First-principles data

In2Al2PSb2As [Pmm2] was studied in DFT-r2SCAN, where its mean atomic volume equals 28 Å^3/atom.
Within MS0, H4PbNCl3 [R3, rhombohedral] (under an applied pressure of 12 GPa) is found to have a mean atomic volume of 14 Å^3/atom.
Within r2SCAN+D3(BJ), Hg2TeSe [Pmn21] is found to have a mean atomic volume of 31 Å^3/atom.
Within DFT (LDA), NbRhCu4 [F-43m, cubic] (under an applied pressure of 9 GPa) is found to have a mean atomic volume of 12 Å^3/atom.